DFT results

Compound; System; Theory; Remark; Shortest C(adsorbate)-Pd(surface) bond length [Å]
Mo(CO)6(ads) on clean Pd(111); adsorbed without dissociation, 0.95/nm²; rev-vdW-DF2; at best metastable, as a reacted form is lower in r2SCAN+rVV10; 1.98